Calculated properties

We ran r2SCAN+rVV10 on monoclinic C15H12N2O2 [No. 4] and found that its a-axis electron effective mass is 6.0 mₑ and its effective mass of electrons along the crystallographic b axis is 23 mₑ.